La2TaO5(OH) (P21/c)
functional: HSE06 hybrid DFT
theoretical energy gap: 5.7 eV

AgAlS2 (Pmc21)
functional: r2SCAN+rVV10
mass per unit volume: 3.94 g/cm3
cohesive energy (E_coh): 4.15 eV/atom
observed: AgAlS2 (chalcopyrite, I-42d): density 3.94 g/cm³

rhombohedral CdTeI6 (R-3)
functional: r2SCAN+rVV10
magnetic moment per atom: 0.0 μB per atom

monoclinic Tl2LaHoO6 (Pc)
functional: HSE06 hybrid DFT
remark: 4f levels left out
theoretical energy gap: 2.2 eV

hexagonal Sc2TaGaC2 (P63/mmc)
functional: r2SCAN meta-GGA
magnetic moment per atom: 0.0 μB per atom

tetragonal RaSc2Os (P4/nmm)
functional: r2SCAN meta-GGA
mass per unit volume: 5.97 g/cm3
cohesive energy (E_coh): 4.63 eV/atom
electronic DOS g(E_F): 0.511 per eV per atom

tetragonal Sc4As3Se (001) (I4/mmm)
functional: r2SCAN meta-GGA
r2SCAN molecular adsorption energy of NH3: -0.96 eV

NiTiN2 (I-42d)
functional: r2SCAN meta-GGA
G: 53 GPa
Young's modulus E: 146 GPa

Cd(OH)Cl (P63mc), (10-10) surface
functional: HSE06, as a correction to r2SCAN+rVV10
ionization energy I from DFT-HSE06: 8.41 eV
electron affinity χ of the lowest-energy surface calculated with HSE06: 4.35 eV

rhombohedral Cs2Ba2SrO4 (R-3m)
functional: r2SCAN+rVV10
mass per unit volume: 5.51 g/cm3
formation energy with respect to competing phases: 26 meV/atom
cohesive energy (E_coh): 4.46 eV/atom

triclinic CdSn2F9 (P-1)
functional: HSEsol
magnetic moment per atom: 0.0 μB per atom

CdZn3In4Ge4N12 (P1)
functional: r2SCAN meta-GGA
formation energy per atom: -0.2 eV/atom

monoclinic RaTiN2 (P21/c)
functional: r2SCAN+rVV10
formation energy per atom: -1.5 eV/atom

TaMo5N9 (Cm), (011) surface
functional: r2SCAN meta-GGA
surface energy per unit area: 2.2 J/m²

LaBS3 (Pna21), (100) surface
functional: r2SCAN meta-GGA
surface energy per unit area: 0.4 J/m²

trigonal Zn23TiSe24 (P3m1)
functional: r2SCAN+rVV10
cell volume per atom: 23 Å^3/atom

BeAlGeN3 (P-421m)
functional: HSEsol
cell volume per atom: 9 Å^3/atom

hexagonal NaCuSe (11-24) (P63/mmc)
functional: the study of adsorption in HSE06+D4 (starting from r2SCAN's structures)
adsorption energy E_ads of CO calculated using HSE06 with the D4 dispersion correction: -0.71 eV

orthorhombic Mg2GaGe2P5 (C2221)
functional: r2SCAN meta-GGA
cell volume per atom: 22 Å^3/atom

monoclinic Ba16GdSc15O40 (Pm)
functional: r2SCAN meta-GGA
B_0: 103 GPa

rhombohedral NaSr15Ir8Ta8O48 (R3), neutral O vacancy, at the O-rich extreme
functional: r2SCAN meta-GGA
ΔE_f: 4.4 eV

orthorhombic CoSc2HfO6 (Ibca)
functional: r2SCAN+U+rVV10
mass per unit volume: 5.99 g/cm3
formation energy with respect to competing phases: 22 meV/atom

ThFe4P12 (Im-3)
functional: GGA-PBEsol
formation energy per atom: -0.8 eV/atom

cubic NiAlCr4Te8 (F-43m)
functional: r2SCAN meta-GGA
magnetic moment per atom: 0.8 μB per atom